DFT-r2SCAN run on La3Al4Si4 (Immm) finished: N_5d(E_F) of La in states/(eV·La atom) = 0.65, N_4f(E_F) of La in states/(eV·La atom) = 0.17, N_3p(E_F) of Al in states/(eV·Al atom) = 0.26, N_3p(E_F) of Si in states/(eV·Si atom) = 0.20
DFT-r2SCAN run on Pd3NaGe2 (Imma) finished: N_4d(E_F) of Pd in states/(eV·Pd atom) = 0.16, N_4s(E_F) of Ge in states/(eV·Ge atom) = 0.049, N_4p(E_F) of Ge in states/(eV·Ge atom) = 0.23
DFT-r2SCAN run on InZnHf (P-6m2) finished: N_5d(E_F) of Hf in states/(eV·Hf atom) = 0.72, N_3d(E_F) of Zn in states/(eV·Zn atom) = 0.012, N_5s(E_F) of In in states/(eV·In atom) = 0.012, N_5p(E_F) of In in states/(eV·In atom) = 0.095
DFT-r2SCAN run on ZnAu2Ca (R-3m) finished: N_3d(E_F) of Ca in states/(eV·Ca atom) = 0.32, N_5d(E_F) of Au in states/(eV·Au atom) = 0.049, N_3d(E_F) of Zn in states/(eV·Zn atom) = 0.005
r²SCAN+U+rVV10 run on MnCuRb2I6 (Cm) finished: N_3d(E_F) of Cu in states/(eV·Cu atom) = 0.22, N_3d(E_F) of Mn in states/(eV·Mn atom) = 0.060, N_5p(E_F) of I in states/(eV·I atom) = 0.11
DFT-r2SCAN run on Pt4RuNb5 (P4/mmm) finished: N_4d(E_F) of Nb in states/(eV·Nb atom) = 0.95, N_4d(E_F) of Ru in states/(eV·Ru atom) = 0.91, N_5d(E_F) of Pt in states/(eV·Pt atom) = 0.29
DFT-r2SCAN run on TiAgAl2 (P4/mmm) finished: N_3d(E_F) of Ti in states/(eV·Ti atom) = 1.22, N_4d(E_F) of Ag in states/(eV·Ag atom) = 0.081, N_3p(E_F) of Al in states/(eV·Al atom) = 0.18
DFT-r2SCAN run on Zn3Pt12Nb (P4/mmm) finished: N_4d(E_F) of Nb in states/(eV·Nb atom) = 0.36, N_5d(E_F) of Pt in states/(eV·Pt atom) = 0.77, N_3d(E_F) of Zn in states/(eV·Zn atom) = 0.013
DFT-r2SCAN run on AlNi3Ti2 (P4/mmm) finished: N_3d(E_F) of Ti in states/(eV·Ti atom) = 1.36, N_3d(E_F) of Ni in states/(eV·Ni atom) = 0.59, N_3p(E_F) of Al in states/(eV·Al atom) = 0.32
DFT-r2SCAN run on Al2Au3 (Pnma) finished: N_5d(E_F) of Au in states/(eV·Au atom) = 0.061, N_3p(E_F) of Al in states/(eV·Al atom) = 0.25
DFT-r2SCAN run on Ni3Si (I4/mmm) finished: N_3d(E_F) of Ni in states/(eV·Ni atom) = 1.16, N_3p(E_F) of Si in states/(eV·Si atom) = 0.27
r²SCAN+rVV10 run on Ba2Y2Bi2S (I4/mmm) finished: N_5d(E_F) of Ba in states/(eV·Ba atom) = 1.30, N_4d(E_F) of Y in states/(eV·Y atom) = 1.19, N_6s(E_F) of Bi in states/(eV·Bi atom) = 0.014, N_6p(E_F) of Bi in states/(eV·Bi atom) = 0.086, N_3p(E_F) of S in states/(eV·S atom) = 0.074
DFT-r2SCAN run on Hf3Se (Cmcm) finished: N_5d(E_F) of Hf in states/(eV·Hf atom) = 0.66, N_4p(E_F) of Se in states/(eV·Se atom) = 0.039
DFT-r2SCAN run on GaZnPdIr (F-43m) finished: N_5d(E_F) of Ir in states/(eV·Ir atom) = 0.56, N_4d(E_F) of Pd in states/(eV·Pd atom) = 0.36, N_3d(E_F) of Zn in states/(eV·Zn atom) = 0.010, N_4s(E_F) of Ga in states/(eV·Ga atom) = 0.043, N_4p(E_F) of Ga in states/(eV·Ga atom) = 0.30
DFT-r2SCAN run on Ga3Ti2Sc4N3 (C2/c) finished: N_3d(E_F) of Sc in states/(eV·Sc atom) = 0.58, N_3d(E_F) of Ti in states/(eV·Ti atom) = 0.98, N_4s(E_F) of Ga in states/(eV·Ga atom) = 0.026, N_4p(E_F) of Ga in states/(eV·Ga atom) = 0.31, N_2p(E_F) of N in states/(eV·N atom) = 0.055
DFT-r2SCAN run on BaFeSn3 (I4mm) finished: N_5d(E_F) of Ba in states/(eV·Ba atom) = 0.16, N_3d(E_F) of Fe in states/(eV·Fe atom) = 0.68, N_5s(E_F) of Sn in states/(eV·Sn atom) = 0.037, N_5p(E_F) of Sn in states/(eV·Sn atom) = 0.19
DFT-r2SCAN run on Zr6CP2 (C2/m) finished: N_4d(E_F) of Zr in states/(eV·Zr atom) = 0.84, N_2p(E_F) of C in states/(eV·C atom) = 0.089, N_3p(E_F) of P in states/(eV·P atom) = 0.078
DFT-r2SCAN run on AuNbZr6 (I4/mmm) finished: N_4d(E_F) of Zr in states/(eV·Zr atom) = 0.92, N_4d(E_F) of Nb in states/(eV·Nb atom) = 1.62, N_5d(E_F) of Au in states/(eV·Au atom) = 0.14
DFT-r2SCAN run on Ag2Y6Ge (P-62m) finished: N_4d(E_F) of Y in states/(eV·Y atom) = 0.80, N_4d(E_F) of Ag in states/(eV·Ag atom) = 0.052, N_4s(E_F) of Ge in states/(eV·Ge atom) = 0.010, N_4p(E_F) of Ge in states/(eV·Ge atom) = 0.13
DFT-r2SCAN run on Ga6Fe6Yb (Immm) finished: N_5d(E_F) of Yb in states/(eV·Yb atom) = 0.27, N_4f(E_F) of Yb in states/(eV·Yb atom) = 2.05, N_3d(E_F) of Fe in states/(eV·Fe atom) = 0.46, N_4s(E_F) of Ga in states/(eV·Ga atom) = 0.020, N_4p(E_F) of Ga in states/(eV·Ga atom) = 0.19
DFT-r2SCAN run on MgIr4Sn6 (I-42m) finished: N_5d(E_F) of Ir in states/(eV·Ir atom) = 0.17, N_5s(E_F) of Sn in states/(eV·Sn atom) = 0.021, N_5p(E_F) of Sn in states/(eV·Sn atom) = 0.15
r²SCAN+rVV10 run on beta-CuSe finished: N_3d(E_F) of Cu in states/(eV·Cu atom) = 0.32, N_4p(E_F) of Se in states/(eV·Se atom) = 0.48
DFT-r2SCAN run on AgNi3Zr8 (P4/mmm) finished: N_4d(E_F) of Zr in states/(eV·Zr atom) = 0.57, N_3d(E_F) of Ni in states/(eV·Ni atom) = 0.50, N_4d(E_F) of Ag in states/(eV·Ag atom) = 0.041
r²SCAN+rVV10 run on La4GeBiN (Cmcm) finished: N_2p(E_F) of N in states/(eV·N atom) = 0.082